DFT results

## Sc$_{2}$CO (space group #141), (1 0 0)-oriented surface
r²SCAN results
molecular NH$_{3}$ adsorption energy (DFT, r2SCAN): -0.75 eV

## Be$_{2}$ZnS$_{3}$ (space group #169), (11$\bar{2}$0)-oriented surface
r²SCAN results
surface formation energy: 0.57 J/m2

## Ir$_{4}$TiHfSc$_{2}$ (space group #71)
r²SCAN results
E$_{compound}$ − E$_{competing}$ phases: 54 meV/atom

## Pt11Ge6 (space group Amm2)
GGA-PBEsol results
volume: 15.8 Å³/atom

## Pd$_{11}$CuGdCa$_{3}$O$_{16}$ (space group #8)
HSE results
calculated band gap E$_{g}$: 0.00 eV

## Zr$_{3}$Hf$_{4}$BiO$_{16}$ (space group #1), (0 1 1)-oriented surface
r²SCAN results
surface formation energy: 1.31 J/m2

## FeCo3 (space group Pm-3m)
r²SCAN results
formation enthalpy: -0.01 eV/atom

## Zr$_{2}$C (space group #164)
r2SCAN+rVV10 results
mass per unit volume: 6.24 g/cm³
E$_{compound}$ − E$_{competing}$ phases: 45 meV/atom
cohesive energy: 7.27 eV/atom
N(E$_{F}$): 0.50 per eV per atom

## Ga$_{3}$InZn$_{14}$O$_{20}$ (space group #10)
r²SCAN results
magnetic moment: 0.00 μB/atom

## GaRh$_{4}$NbMg$_{4}$ (space group #65)
r²SCAN results
volume: 16.0 Å³/atom

## Zn$_{4}$SeS$_{3}$ (space group #215)
r2SCAN+rVV10 results
calculated band gap E$_{g}$: 2.40 eV

## Mg2ZrN2 (space group P-3m1), neutral Mg vacancy
r2SCAN+rVV10 results
net magnetic moment of the vacancy supercell relative to the pristine supercell: 0.00 μB

## Sn$_{5}$Mg$_{4}$O$_{14}$ (space group #2)
r²SCAN results
volume: 11.5 Å³/atom

## ZnWN2 (space group P63/mmc)
r²SCAN results
shear elastic modulus: 126 GPa
Young's modulus (Y): 330 GPa

## Lu$_{2}$O$_{2}$Se (space group #194)
r2SCAN+rVV10 results
volume: 16.0 Å³/atom

## RuCo$_{2}$W (space group #63)
r²SCAN results
mass per unit volume: 13.44 g/cm³
E$_{compound}$ − E$_{competing}$ phases: 60 meV/atom
cohesive energy: 5.89 eV/atom
N(E$_{F}$): 0.49 per eV per atom

## Ca2MnSnO6 (space group P21/c), (11-2) surface
r2SCAN+U results
surface formation energy: 1.40 J/m2

## Mo$_{7}$Si$_{16}$AsO$_{48}$ (space group #3)
r2SCAN+U results
mass per unit volume: 3.83 g/cm³
E$_{compound}$ − E$_{competing}$ phases: 95 meV/atom

## LiSi6N4 (space group Cc), neutral N vacancy, N-rich
r²SCAN results
E$_{form}$: 4.34 eV

## Al$_{2}$Mg$_{2}$NaSbTe$_{4}$ (space group #5)
derived from HSE06, and from the study of doping limits (r2SCAN+rVV10, against HSE06's band edges) results
Fermi energy range ΔE$_{F}$ between the two doping limits: 0.77 eV

## AlVO3 (space group R-3)
r²SCAN results
mass per unit volume: 4.51 g/cm³
E$_{compound}$ − E$_{competing}$ phases: 33 meV/atom
cohesive energy: 6.31 eV/atom

## Sr5Nb2O10 (space group P21)
r2SCAN+rVV10 results
compression modulus: 84 GPa

## Nb$_{2}$Hf$_{7}$N$_{9}$ (space group #225)
r²SCAN results
volume: 11.4 Å³/atom

## InMg$_{2}$CuTe$_{4}$ (space group #82)
r2SCAN+rVV10 results
magnetic moment: 0.00 μB/atom

## MgNa$_{2}$SiO$_{4}$ (space group #7)
r²SCAN results
self-trapping energy E$_{ST}$ of a hole: 0.83 eV
single-particle level of the hole polaron measured from the VBM: 2.15 eV

## In$_{2}$TlKSe$_{4}$ (space group #124), (1 0 0)-oriented surface
r2SCAN+rVV10 results
surface formation energy: 0.34 J/m2

## VP$_{2}$O$_{7}$ (space group #43)
r²SCAN results
formation enthalpy: -2.40 eV/atom

## FeRbSe$_{2}$ (space group #15)
HSE results
calculated band gap E$_{g}$: 2.05 eV

## Cu$_{6}$GeSi$_{2}$S$_{9}$ (space group #44)
r²SCAN results
volume: 17.7 Å³/atom

## Cs$_{2}$Sb$_{2}$TeS$_{3}$ (space group #2)
HSE results
calculated direct band gap: 2.08 eV
bandgap calculated with spin–orbit coupling (SOC): 2.01 eV

## Sr$_{2}$P$_{2}$S$_{6}$ (space group #14)
r²SCAN results
r2SCAN high-frequency relative permittivity: 4.67

## Sn$_{5}$In$_{2}$Ni$_{2}$Nd$_{3}$ (space group #65)
r²SCAN results
shear elastic modulus: 37 GPa
Young's modulus (Y): 96 GPa